DFT results

r2SCAN+rVV10 predicts that Rb3Np2HfS6 (C2/m) has a Hf–S nearest-neighbor distance of 2.61 angstrom, a Np–S nearest-neighbor distance of 2.81 angstrom and a Rb–S nearest-neighbor distance of 3.23 angstrom. r2SCAN + SOC predicts that monoclinic Cd2Na3SbS6 (C2/m, #12) has a valence-band spin-splitting energy of 0.00 meV, a valence-band spin-splitting coefficient α of 0.00 eV Å, a spin-orbit-induced spin splitting in the conduction band of 0.00 meV and a k-linear conduction-band spin-splitting coefficient of 0.00 eV Å. r2SCAN+U gives SrTiF5 (P21/c) a ⟨V_Bader⟩(Sr) of 16.5 Å^3, a ⟨V_Bader⟩(Ti) of 8.2 Å^3 and a ⟨V_Bader⟩(F) of 14.3 Å^3. DFT-r2SCAN predicts that cubic GaZrRu2 (Fm-3m, #225) has a N_4d(EF) of Ru in states/(eV·Ru atom) of 1.21, a N_4d(EF) of Zr in states/(eV·Zr atom) of 0.41, a N_4s(EF) of Ga in states/(eV·Ga atom) of 0.16 and a N_4p(EF) of Ga in states/(eV·Ga atom) of 0.35. DFT-r2SCAN gives monoclinic RhSc2Na3O6 (C2/m, #12) an average partial charge on sodium by Bader partitioning of 0.86 e, an average partial charge on scandium by Bader partitioning of 2.05 e, an average partial charge on rhodium by Bader partitioning of 1.23 e and an average partial charge on oxygen by Bader partitioning of -1.32 e. DFT-r2SCAN gives orthorhombic SnRhAgS3 (Cmcm, #63) a ratio of absorption cross-section to particle volume for a small sphere suspended in water at wavelengths of 400 to 700 nm of 11 μm²/μm³ and a ratio of absorption cross-section to particle volume for a small sphere suspended in water at wavelengths of 700 to 1350 nm of 3.1 μm²/μm³. r2SCAN shifted to the HSE06 gap + SOC gives trigonal Cs2PoF6 (P-3m1, #164) an ordinary refractive index at 589 nm of 1.66 and a refractive index nc at 589 nm of 1.64. r2SCAN+U gives tetragonal RuSnMnO6 (P42nm, #102) a ΔE_hull of 46 meV/atom, a D_calc of 6.38 g/cm3 and a formation energy with SOC of -1.656 eV atom⁻¹. DFT-r2SCAN gives B2 PtHf an imaginary part of the interband dielectric function at 3 eV of 2.1 and an imaginary part of the interband dielectric function at 5 eV of 19. r2SCAN+rVV10 gives Rb5AsS4F2 (Amm2) an average volume per atom of 31 Å³ per atom. DFT-r2SCAN predicts that cubic Hg3SrNa4F12 (Im-3, #204) has a ΔE_hull of 48 meV/atom, an E_coh per atom of 3.40 eV atom⁻¹, a D_calc of 5.94 g/cm3 and a formation energy with SOC of -2.488 eV atom⁻¹. r2SCAN+rVV10 gives tetragonal Ag3ScBa2Sb4 (P-4m2, #115) a resistivity × MFP, worst axis of 141 ×10⁻¹⁶ Ω m² and a spin polarisation of the current of -20 %.